Si(110) surface with all other sites capped by H, band of the antisymmetric Ge-H stretch of GeH3 bonded to Ge (2 modes per cell) at the reacting site after the step GeH4(g) → GeH3* + H* (at two bonded surface atoms (bare Ge and bare Ge)), A_cell = 1.3 nm² by PBEsol (remark: the product may have lower forms) → mean harmonic wavenumber weighted by IR intensity 2089 cm⁻¹
an intermediate of the gas-phase silylation Ti(N(CH3)2)4 + SiH2Cl2 → Ti(N(CH3)2)3(SiHCl2) + HN(CH3)2, singlet, whose only reacting bonds are the old Ti-N and the new H-N by ωB97X-D3(BJ) → relative entropy at 298 K and 1 bar (vs. separated reactants) -177.6 J/(mol K), q_Hirshfeld (first reactant fragment) 0.51 e
HfSSe (Se-Hf-S from the bottom) on SnS2 bilayer sliding from AbC AcB to AbC BaC stacking, stacking written from the bottom layer up, anion sites capitalized, lattice mismatch fully accommodated by strain by HSE06-D3(BJ) on r2SCAN+rVV10 geometries (remark: not checked against measurements) → change in the electrostatic potential step (top vacuum minus bottom vacuum) -78.4 mV, 2D switchable OOP polarization (half the absolute change in dipole moment per area) 0.347 pC/m
Ge, vacancy adjacent to substitutional Sb (VGe–SbGe), at the measured lattice, charge -1, spin 1, about C3v symmetry, nucleus: Ge with 4 Ge at 2.45 to 2.48 Å, 4.26 Å from the atom with the most spin, mean of 6 alike by PBEsol on HSE06 geometries (remark: the ground state is unsure; probably depends on the cell's size) → local spin population from Voronoi analysis 0.031 electrons